Computed values

## gaseous Mn(NH2)(CO)2, name: amidodicarbonylmanganese
ωB97M-V//ωB97X-D3(BJ) results
remark: not checked against measurements; a ground state's spin is unsure; spin-contaminated
adiabatic electron affinity EA_ad: 1.12 eV